DFT results

According to scalar-relativistic r²SCAN, an isolated neutral Co–Ge atom pair (lowest electronic state found, spin-unrestricted) has a total spin squared ⟨S²⟩ at an interatomic distance of 0.25 Å of 0.76, a total spin squared ⟨S²⟩ at an interatomic distance of 0.3 Å of 3.75, a total spin squared ⟨S²⟩ at an interatomic distance of 0.35 Å of 0.75, a total spin squared ⟨S²⟩ at an interatomic distance of 0.4 Å of 0.76, a total spin squared ⟨S²⟩ at an interatomic distance of 0.45 Å of 0.76 and a total spin squared ⟨S²⟩ at an interatomic distance of 0.5 Å of 0.76.

According to scalar-relativistic r²SCAN, an isolated neutral Ba–Hg atom pair (lowest electronic state found, spin-unrestricted) has a total spin squared ⟨S²⟩ at an interatomic distance of 1.5 Å of 2.01, a total spin squared ⟨S²⟩ at an interatomic distance of 1.6 Å of 2.01, a total spin squared ⟨S²⟩ at an interatomic distance of 1.8 Å of 2.01, a total spin squared ⟨S²⟩ at an interatomic distance of 2 Å of 2.01, a total spin squared ⟨S²⟩ at an interatomic distance of 2.2 Å of 2.01 and a total spin squared ⟨S²⟩ at an interatomic distance of 2.4 Å of 2.01.

At the scalar-relativistic r²SCAN level, an isolated neutral V–Lu atom pair (lowest electronic state found, spin-unrestricted) shows a total spin squared ⟨S²⟩ at an interatomic distance of 0.3 Å of 0.00, a total spin squared ⟨S²⟩ at an interatomic distance of 0.35 Å of 0.00, a total spin squared ⟨S²⟩ at an interatomic distance of 0.4 Å of 0.00, a total spin squared ⟨S²⟩ at an interatomic distance of 0.45 Å of 0.00, a total spin squared ⟨S²⟩ at an interatomic distance of 0.5 Å of 0.00 and a total spin squared ⟨S²⟩ at an interatomic distance of 0.6 Å of 0.00.

At the scalar-relativistic r²SCAN level, an isolated neutral Pd–Cd atom pair (lowest electronic state found, spin-unrestricted) shows a total spin squared ⟨S²⟩ at an interatomic distance of 2.4 Å of 0.00.

According to scalar-relativistic r²SCAN, an isolated neutral As–Rh atom pair (lowest electronic state found, spin-unrestricted) has a total spin squared ⟨S²⟩ at an interatomic distance of 0.3 Å of 6.01, a total spin squared ⟨S²⟩ at an interatomic distance of 0.35 Å of 0.00, a total spin squared ⟨S²⟩ at an interatomic distance of 0.4 Å of 0.00, a total spin squared ⟨S²⟩ at an interatomic distance of 0.45 Å of 0.00, a total spin squared ⟨S²⟩ at an interatomic distance of 0.5 Å of 2.01 and a total spin squared ⟨S²⟩ at an interatomic distance of 0.6 Å of 2.01.

At the scalar-relativistic r²SCAN level, an isolated pair of neutral Cu and Cd atoms (lowest electronic state found, spin-unrestricted) shows a total spin squared ⟨S²⟩ at an interatomic distance of 2.2 Å of 0.77 and a total spin squared ⟨S²⟩ at an interatomic distance of 2.4 Å of 0.77.

According to scalar-relativistic r²SCAN, an isolated neutral Mo–Pd atom pair (lowest electronic state found, spin-unrestricted) has a total spin squared ⟨S²⟩ at an interatomic distance of 1.3 Å of 2.01, a total spin squared ⟨S²⟩ at an interatomic distance of 1.4 Å of 2.01, a total spin squared ⟨S²⟩ at an interatomic distance of 1.5 Å of 2.01, a total spin squared ⟨S²⟩ at an interatomic distance of 1.6 Å of 6.02, a total spin squared ⟨S²⟩ at an interatomic distance of 1.8 Å of 6.16 and a total spin squared ⟨S²⟩ at an interatomic distance of 2 Å of 6.26.

At the scalar-relativistic r²SCAN level, an isolated pair of neutral He and Tl atoms (lowest electronic state found, spin-unrestricted) shows a total spin squared ⟨S²⟩ at an interatomic distance of 0.35 Å of 3.75, a total spin squared ⟨S²⟩ at an interatomic distance of 0.4 Å of 3.75, a total spin squared ⟨S²⟩ at an interatomic distance of 0.45 Å of 3.75, a total spin squared ⟨S²⟩ at an interatomic distance of 0.5 Å of 3.75, a total spin squared ⟨S²⟩ at an interatomic distance of 0.6 Å of 3.75 and a total spin squared ⟨S²⟩ at an interatomic distance of 0.7 Å of 0.75.

At the scalar-relativistic r²SCAN level, an isolated neutral Sc–Mo atom pair (lowest electronic state found, spin-unrestricted) shows a total spin squared ⟨S²⟩ at an interatomic distance of 0.25 Å of 3.76, a total spin squared ⟨S²⟩ at an interatomic distance of 0.3 Å of 3.76, a total spin squared ⟨S²⟩ at an interatomic distance of 0.35 Å of 8.75, a total spin squared ⟨S²⟩ at an interatomic distance of 0.4 Å of 8.75, a total spin squared ⟨S²⟩ at an interatomic distance of 0.45 Å of 0.76 and a total spin squared ⟨S²⟩ at an interatomic distance of 0.5 Å of 0.76.

At the scalar-relativistic r²SCAN level, an isolated neutral B–Ni atom pair (lowest electronic state found, spin-unrestricted) shows a total spin squared ⟨S²⟩ at an interatomic distance of 1.4 Å of 0.77.

According to scalar-relativistic r²SCAN, an isolated neutral Li–Os atom pair (lowest electronic state found, spin-unrestricted) has a total spin squared ⟨S²⟩ at an interatomic distance of 1.5 Å of 3.82, a total spin squared ⟨S²⟩ at an interatomic distance of 1.6 Å of 3.81, a total spin squared ⟨S²⟩ at an interatomic distance of 1.8 Å of 3.80 and a total spin squared ⟨S²⟩ at an interatomic distance of 2 Å of 3.80.

At the scalar-relativistic r²SCAN level, an isolated neutral B–As atom pair (lowest electronic state found, spin-unrestricted) shows a total spin squared ⟨S²⟩ at an interatomic distance of 1.4 Å of 0.00, a total spin squared ⟨S²⟩ at an interatomic distance of 1.5 Å of 0.00 and a total spin squared ⟨S²⟩ at an interatomic distance of 1.6 Å of 2.01.

At the scalar-relativistic r²SCAN level, an isolated pair of neutral F and V atoms (lowest electronic state found, spin-unrestricted) shows a total spin squared ⟨S²⟩ at an interatomic distance of 0.125 Å of 2.00, a total spin squared ⟨S²⟩ at an interatomic distance of 0.15 Å of 2.00, a total spin squared ⟨S²⟩ at an interatomic distance of 0.2 Å of 0.18, a total spin squared ⟨S²⟩ at an interatomic distance of 0.25 Å of 0.00, a total spin squared ⟨S²⟩ at an interatomic distance of 0.3 Å of 0.00 and a total spin squared ⟨S²⟩ at an interatomic distance of 0.35 Å of 0.00.

According to scalar-relativistic r²SCAN, an isolated pair of neutral K and Sr atoms (lowest electronic state found, spin-unrestricted) has a total spin squared ⟨S²⟩ at an interatomic distance of 3.25 Å of 0.79, a total spin squared ⟨S²⟩ at an interatomic distance of 3.5 Å of 0.79, a total spin squared ⟨S²⟩ at an interatomic distance of 3.75 Å of 0.79 and a total spin squared ⟨S²⟩ at an interatomic distance of 4 Å of 0.79.

At the scalar-relativistic r²SCAN level, an isolated pair of neutral Cd and Hf atoms (lowest electronic state found, spin-unrestricted) shows a total spin squared ⟨S²⟩ at an interatomic distance of 0.4 Å of 6.01, a total spin squared ⟨S²⟩ at an interatomic distance of 0.45 Å of 6.01, a total spin squared ⟨S²⟩ at an interatomic distance of 0.5 Å of 6.01, a total spin squared ⟨S²⟩ at an interatomic distance of 0.6 Å of 12, a total spin squared ⟨S²⟩ at an interatomic distance of 0.7 Å of 6.02 and a total spin squared ⟨S²⟩ at an interatomic distance of 0.8 Å of 6.02.

At the scalar-relativistic r²SCAN level, an isolated pair of neutral O and Xe atoms (lowest electronic state found, spin-unrestricted) shows a total spin squared ⟨S²⟩ at an interatomic distance of 1.1 Å of 0.00, a total spin squared ⟨S²⟩ at an interatomic distance of 1.2 Å of 0.00, a total spin squared ⟨S²⟩ at an interatomic distance of 1.3 Å of 0.00, a total spin squared ⟨S²⟩ at an interatomic distance of 1.4 Å of 0.00, a total spin squared ⟨S²⟩ at an interatomic distance of 1.5 Å of 0.00 and a total spin squared ⟨S²⟩ at an interatomic distance of 1.6 Å of 0.00.

At the scalar-relativistic r²SCAN level, an isolated neutral Ga–Br atom pair (lowest electronic state found, spin-unrestricted) shows a total spin squared ⟨S²⟩ at an interatomic distance of 0.6 Å of 2.05, a total spin squared ⟨S²⟩ at an interatomic distance of 0.7 Å of 0.00, a total spin squared ⟨S²⟩ at an interatomic distance of 0.8 Å of 0.00, a total spin squared ⟨S²⟩ at an interatomic distance of 0.9 Å of 0.00, a total spin squared ⟨S²⟩ at an interatomic distance of 1 Å of 0.00 and a total spin squared ⟨S²⟩ at an interatomic distance of 1.1 Å of 0.00.

According to scalar-relativistic r²SCAN, an isolated neutral Cs–Bi atom pair (lowest electronic state found, spin-unrestricted) has a total spin squared ⟨S²⟩ at an interatomic distance of 0.9 Å of 6.01, a total spin squared ⟨S²⟩ at an interatomic distance of 1 Å of 0.00, a total spin squared ⟨S²⟩ at an interatomic distance of 1.1 Å of 0.00, a total spin squared ⟨S²⟩ at an interatomic distance of 1.2 Å of 0.00, a total spin squared ⟨S²⟩ at an interatomic distance of 1.3 Å of 0.00 and a total spin squared ⟨S²⟩ at an interatomic distance of 1.4 Å of 0.00.

At the scalar-relativistic r²SCAN level, an isolated neutral Al–Hg atom pair (lowest electronic state found, spin-unrestricted) shows a total spin squared ⟨S²⟩ at an interatomic distance of 1.2 Å of 3.76, a total spin squared ⟨S²⟩ at an interatomic distance of 1.3 Å of 0.76, a total spin squared ⟨S²⟩ at an interatomic distance of 1.4 Å of 0.76, a total spin squared ⟨S²⟩ at an interatomic distance of 1.5 Å of 0.76, a total spin squared ⟨S²⟩ at an interatomic distance of 1.6 Å of 0.76 and a total spin squared ⟨S²⟩ at an interatomic distance of 1.8 Å of 0.76.

According to scalar-relativistic r²SCAN, an isolated pair of neutral Sn and I atoms (lowest electronic state found, spin-unrestricted) has a total spin squared ⟨S²⟩ at an interatomic distance of 1.4 Å of 0.76, a total spin squared ⟨S²⟩ at an interatomic distance of 1.5 Å of 0.76, a total spin squared ⟨S²⟩ at an interatomic distance of 1.6 Å of 0.76, a total spin squared ⟨S²⟩ at an interatomic distance of 1.8 Å of 0.76, a total spin squared ⟨S²⟩ at an interatomic distance of 2 Å of 0.76 and a total spin squared ⟨S²⟩ at an interatomic distance of 2.2 Å of 0.76.

At the scalar-relativistic r²SCAN level, an isolated neutral Mn–Br atom pair (lowest electronic state found, spin-unrestricted) shows a total spin squared ⟨S²⟩ at an interatomic distance of 0.6 Å of 2.02, a total spin squared ⟨S²⟩ at an interatomic distance of 0.7 Å of 2.01, a total spin squared ⟨S²⟩ at an interatomic distance of 0.8 Å of 0.00, a total spin squared ⟨S²⟩ at an interatomic distance of 0.9 Å of 2.03, a total spin squared ⟨S²⟩ at an interatomic distance of 1 Å of 2.10 and a total spin squared ⟨S²⟩ at an interatomic distance of 1.1 Å of 6.01.

At the scalar-relativistic r²SCAN level, an isolated neutral Ni–Te atom pair (lowest electronic state found, spin-unrestricted) shows a total spin squared ⟨S²⟩ at an interatomic distance of 0.3 Å of 2.00, a total spin squared ⟨S²⟩ at an interatomic distance of 0.35 Å of 1.00, a total spin squared ⟨S²⟩ at an interatomic distance of 0.4 Å of 2.00, a total spin squared ⟨S²⟩ at an interatomic distance of 0.45 Å of 0.00, a total spin squared ⟨S²⟩ at an interatomic distance of 0.5 Å of 0.00 and a total spin squared ⟨S²⟩ at an interatomic distance of 0.6 Å of 0.00.

According to scalar-relativistic r²SCAN, an isolated neutral Co–Ag atom pair (lowest electronic state found, spin-unrestricted) has a total spin squared ⟨S²⟩ at an interatomic distance of 2.2 Å of 2.03.

At the scalar-relativistic r²SCAN level, an isolated neutral Ag–Pb atom pair (lowest electronic state found, spin-unrestricted) shows a total spin squared ⟨S²⟩ at an interatomic distance of 0.9 Å of 0.75, a total spin squared ⟨S²⟩ at an interatomic distance of 1 Å of 0.76, a total spin squared ⟨S²⟩ at an interatomic distance of 1.1 Å of 0.76, a total spin squared ⟨S²⟩ at an interatomic distance of 1.2 Å of 0.76, a total spin squared ⟨S²⟩ at an interatomic distance of 1.3 Å of 3.76 and a total spin squared ⟨S²⟩ at an interatomic distance of 1.4 Å of 3.76.

According to scalar-relativistic r²SCAN, an isolated neutral Li–Be atom pair (lowest electronic state found, spin-unrestricted) has a total spin squared ⟨S²⟩ at an interatomic distance of 2 Å of 0.77 and a total spin squared ⟨S²⟩ at an interatomic distance of 2.2 Å of 0.77.

According to scalar-relativistic r²SCAN, an isolated pair of neutral Y and Cd atoms (lowest electronic state found, spin-unrestricted) has a total spin squared ⟨S²⟩ at an interatomic distance of 2.2 Å of 3.76, a total spin squared ⟨S²⟩ at an interatomic distance of 2.4 Å of 3.76, a total spin squared ⟨S²⟩ at an interatomic distance of 2.6 Å of 3.76, a total spin squared ⟨S²⟩ at an interatomic distance of 2.8 Å of 1.35 and a total spin squared ⟨S²⟩ at an interatomic distance of 3 Å of 1.32.

According to scalar-relativistic r²SCAN, an isolated neutral Zn–Cd atom pair (lowest electronic state found, spin-unrestricted) has a total spin squared ⟨S²⟩ at an interatomic distance of 1.4 Å of 2.01, a total spin squared ⟨S²⟩ at an interatomic distance of 1.5 Å of 0.00, a total spin squared ⟨S²⟩ at an interatomic distance of 1.6 Å of 0.00, a total spin squared ⟨S²⟩ at an interatomic distance of 1.8 Å of 0.00, a total spin squared ⟨S²⟩ at an interatomic distance of 2 Å of 0.00 and a total spin squared ⟨S²⟩ at an interatomic distance of 2.2 Å of 0.00.

According to scalar-relativistic r²SCAN, an isolated neutral K–Tl atom pair (lowest electronic state found, spin-unrestricted) has a total spin squared ⟨S²⟩ at an interatomic distance of 1.3 Å of 2.01, a total spin squared ⟨S²⟩ at an interatomic distance of 1.4 Å of 2.01, a total spin squared ⟨S²⟩ at an interatomic distance of 1.5 Å of 2.01, a total spin squared ⟨S²⟩ at an interatomic distance of 1.6 Å of 2.01, a total spin squared ⟨S²⟩ at an interatomic distance of 1.8 Å of 2.01 and a total spin squared ⟨S²⟩ at an interatomic distance of 2 Å of 2.01.

At the scalar-relativistic r²SCAN level, an isolated neutral Tc–Ru atom pair (lowest electronic state found, spin-unrestricted) shows a total spin squared ⟨S²⟩ at an interatomic distance of 0.3 Å of 0.76, a total spin squared ⟨S²⟩ at an interatomic distance of 0.35 Å of 3.76, a total spin squared ⟨S²⟩ at an interatomic distance of 0.4 Å of 0.75, a total spin squared ⟨S²⟩ at an interatomic distance of 0.45 Å of 1.73, a total spin squared ⟨S²⟩ at an interatomic distance of 0.5 Å of 3.78 and a total spin squared ⟨S²⟩ at an interatomic distance of 0.6 Å of 8.75.

According to scalar-relativistic r²SCAN, an isolated pair of neutral H and Ga atoms (lowest electronic state found, spin-unrestricted) has a total spin squared ⟨S²⟩ at an interatomic distance of 0.25 Å of 2.00, a total spin squared ⟨S²⟩ at an interatomic distance of 0.3 Å of 2.00, a total spin squared ⟨S²⟩ at an interatomic distance of 0.35 Å of 2.00, a total spin squared ⟨S²⟩ at an interatomic distance of 0.4 Å of 2.00, a total spin squared ⟨S²⟩ at an interatomic distance of 0.45 Å of 2.00 and a total spin squared ⟨S²⟩ at an interatomic distance of 0.5 Å of 2.00.

According to scalar-relativistic r²SCAN, an isolated neutral C–Ge atom pair (lowest electronic state found, spin-unrestricted) has a total spin squared ⟨S²⟩ at an interatomic distance of 1.5 Å of 2.02.

According to scalar-relativistic r²SCAN, the isolated neutral Ag–Ag diatomic system (lowest electronic state found, spin-unrestricted) has a total spin squared ⟨S²⟩ at an interatomic distance of 2.4 Å of 0.00.